Computed values

At the DFT-r2SCAN level, Co7Ni2Ir (C2/m) shows a spontaneous magnetization of 1.59 T and a spin polarisation at the Fermi level of -65 %. According to r²SCAN+rVV10, Sn2InNa2Cl7 (Imm2) has an electron effective mass along a of 0.17 mₑ, an effective mass of electrons along the crystallographic c axis of 1.5 mₑ and an effective electron mass in the b direction of 46 mₑ. According to DFT-r2SCAN, Zn3SnF8 (Cm) has a bandgap pressure coefficient αP of -5.6 meV/GPa, a calculated change in band gap per unit volumetric strain of 0.13 eV, a calculated logarithmic volume derivative of the minimum direct bandgap of 0.00 eV and an incompressibility K of 23.6 GPa. According to DFT-r2SCAN, AgPt2Sr2 (Immm) has a volume-normalised absorption cross-section of a small spherical particle in water over 400–700 nm of 18 μm²/μm³ and a volume-normalised absorption cross-section of a small spherical particle in water over 700–1350 nm of 9.2 μm²/μm³. According to DFT-r2SCAN, Pd2Gd3 (P21/c) has an electric field gradient Vzz at Pd of -8.40 ×10²¹ V/m², an EFG asymmetry (Pd) of 0.39, a Pd quadrupolar coupling constant CQ (absolute value) of 134 MHz and a highest Pd NQR frequency of 39.1 MHz. According to DFT-HSE06, InBa2F8 (P-1) has a calculated bandgap of 3.62 eV. At the DFT-r2SCAN level, gadolinium iodate (P21/c) shows a Pugh ratio (K/G) of 1.73, a P-wave velocity VP of 3.31 km/s, a vt of 1.89 km/s, an average sound velocity of 2.10 km/s, a θD of 250 K and a minimum lattice thermal conductivity of 0.63 W/m-K. At the DFT-r2SCAN level, TaNb2 (Cmmm) shows an electronic DOS at the Fermi energy of 1.34 per eV per atom. According to DFT-r2SCAN, FeCoIr3 (R3m) has a net spin moment of 0.18 μB per atom. At the DFT-r2SCAN level, Au3Mn (I4/mmm) shows a DOS at the Fermi level (SOC included) of 0.36 per eV per atom. According to DFT-r2SCAN, Ag7Sb9O25 (R3m) has an occupation n_4d per Ag atom of 9.9, a barycentre of the filled part of the Ag 4d band referenced to the valence band edge Ev of -1.79 eV, an occupation n_5s per Sb atom of 0.8, a barycentre of the filled part of the Sb 5s band referenced to the valence band edge Ev of -8.86 eV, an occupation n_5p per Sb atom of 1.1 and a barycentre of the filled part of the Sb 5p band referenced to the valence band edge Ev of -5.40 eV. According to r²SCAN+rVV10, C17H23Cl2N3O2Zn (P1) has a mean Bader charge on nitrogen atoms of -1.28 e, a mean Bader charge on hydrogen atoms of 0.04 e, a mean Bader charge on zinc atoms of 1.23 e, a mean Bader charge on carbon atoms of 0.31 e, a mean Bader charge on oxygen atoms of -1.12 e and a mean Bader charge on chlorine atoms of -0.69 e.